Simulation summary

[DFT-PBEsol] TlGa3Al2As6 [P3m1, #156], on the lattice of TlGa3Al2P6: lowest optical-branch frequency at the BZ center (negative for an imaginary mode) = 10.02 cm^-1
[DFT-r2SCAN] CdNiSnSe4 [I-4, #82], on the lattice of CdZnSnSe4 (remark: doubtful: the run may have ended in a false, metastable or unconverged electronic or spin state): lowest optical-branch frequency at the BZ center (negative for an imaginary mode) = -635.3 cm^-1
[DFT-HSE06] MgSm2Y [P4mm, #99]: lowest optical-branch frequency at the BZ center (negative for an imaginary mode) = 51.54 cm^-1
[DFT-r2SCAN] Ag2HgGeS4 [I-42m, #121]: lowest optical-branch frequency at the BZ center (negative for an imaginary mode) = 21.97 cm^-1
[DFT-HSE06] HfCoZn [Cmcm, #63], +1.5% uniaxial strain along [100]: lowest optical-branch frequency at the BZ center (negative for an imaginary mode) = 114.4 cm^-1
[SG4] Zn5S2Se2Te [R3m, #160]: lowest optical-branch frequency at the BZ center (negative for an imaginary mode) = 31.15 cm^-1
[HSEsol] IrNi2ZnB [P4/mmm, #123]: lowest optical-branch frequency at the BZ center (negative for an imaginary mode) = 97.98 cm^-1
[DFT-PBEsol] Sr4PtAu [P4/mmm]: lowest optical-branch frequency at the BZ center (negative for an imaginary mode) = 40.40 cm^-1